We ran DFT (PBE) on rock salt yttrium monoantimonide in Fm-3m and found that its Poisson's ratio νH in the Hill approximation is 0.258, its polycrystalline longitudinal elastic wave velocity vl is 4.277 km s⁻¹, its transverse sound velocity vt of the polycrystalline aggregate is 2.444 km s⁻¹ and its elastic-constant Debye temperature TD is 261.0 K.

When LiAgTe in F-43m is calculated with DFT (PBEsol), the Poisson's ratio νH in the Hill approximation is 0.344, the polycrystalline longitudinal elastic wave velocity vl is 3.371 km s⁻¹, the transverse sound velocity vt of the polycrystalline aggregate is 1.642 km s⁻¹ and the elastic-constant Debye temperature TD is 193.4 K.